DFT results

amorphous In-Ga-Zn oxide (In:Ga:Zn = 2:1:1), In atom (with a share of the trapped electrons; neighbours O at 2.08, 2.09 and 2.17 Å; nearest metal Zn at 2.86 Å; 1.47 Å from the defect) at an O vacancy (charge 0; the missing O was bonded to 1 In, 1 Ga and 2 Zn; nearest metals In at 1.5 Å, Ga at 1.8 Å, Zn at 1.8 Å, Zn at 2.8 Å and Ga at 3.7 Å) | r2SCAN meta-GGA (remark: a learned potential made the glass) | excess s-electron population in the atomic sphere over that of the same atom in the absence of the defect 0.09
hexagonal TaN (tantalum nitride) in #187, Cu diffusing by the vacancy mechanism, on Ta's site, paired with a vacancy of Ta | optB86b-vdW on r2SCAN geometries (remark: not checked against measurements; activation energies built on it missed their lab check) | migration energy in the (001) plane 3.05 eV | upper bound on the migration barrier for three-dimensional diffusion 4.34 eV | energy of the highest solute–vacancy exchange transition state above the lowest-energy solute–vacancy pair 1.06 eV
Mg-Zr co-doped wurtzite AlN with 8.33% Mg and 8.33% Zr on the cation sites, (0001) film at +2% biaxial strain, one quasi-random Al40Mg4Zr4N48 cell | DFT-LDA (remark: not checked against measurements) | cell length a 3.221 Å | cell length c 4.874 Å
one hydrogen atom incorporated on the titanium sublattice of C54-type TiSi2 at 1.0 Å below the silicon-terminated (111) face, axes a < b < c, H sits at the side of the vacancy, whose formation is included | RPBE on rescaled rev-vdW-DF2 geometries (remark: the same calculation in rev-vdW-DF2 missed its lab check on pure metals; the clean surface is partly reconstructed) | substitution energy (H taken from gaseous ½ H2, Ti returned to solid Ti) 2.42 eV | E_seg (vs. equivalent site 4.7 Å deep, negative when this site is preferred) -1.48 eV
compacted amorphous SiO2, one Xe atom, at one cell's bottleneck, in a ring of 9 Si and 9 O atoms, centred 1.64 Å from the nearest atom of the undisturbed glass, closest contact Xe to O 2.68 Å, at the transition state | r2SCAN+rVV10 (remark: the glass is a bond-switching model) | highest harmonic vibrational wavenumber of the guest in the rigid glass 190 1/cm | 2nd highest harmonic vibrational wavenumber of the guest in the rigid glass 100 1/cm
gas-phase dissociative ionization e⁻ + HNEt2 → CH3CH2NHCH2 + CH3⁺ + 2 e⁻, parent molecule: diethylamine | ωB97M-V//ωB97X-D3(BJ) | thermochemical threshold at 0 K 13.19 eV
amorphous InGaZnO4 of low density (5.53 g/cm³), In atom (bonded to 5 O at 2.10 to 2.30 Å), defect-free, quenched sample 7 | r2SCAN meta-GGA (remark: such values missed their lab check, which had only other elements; a learned potential made the glass) | ¹¹⁵In quadrupole coupling C_Q (eQV_zz/h) 132 MHz | asymmetry parameter η of the electric field gradient tensor 0.81
cubic diamond (carbon), Rh at a substitutional site, in its lowest form at each charge | HSE06 hybrid DFT (remark: the spin is unsure) | formation energy relative to the unstrained crystal at -1.5% hydrostatic volume strain, charge -1, Fermi energy at the valence band edge 563 meV | formation energy relative to the unstrained crystal at +1.5% hydrostatic volume strain, charge -1, Fermi energy at the valence band edge -549 meV | ΔEf at -2% biaxial strain in the (001) plane, lowest-energy defect orientation, q = -1, EF = E_VBM 992 meV | ΔEf at +2% biaxial strain in the (001) plane, lowest-energy defect orientation, q = -1, EF = E_VBM -1816 meV | ΔE_form (-1% strain, uniaxial stress ∥ [110], q = -1, EF at VBM, most stable orientation) 170 meV | ΔE_form (+1% strain, uniaxial stress ∥ [110], q = -1, EF at VBM, most stable orientation) -622 meV